## ordered Sc0.75In0.25N (space group Pmmm, No. 47), (010) in-plane biaxial strain of +2.4%
DFT-PBEsol results
min. optical phonon freq. at Γ (imag. as negative): 104.0 cm-1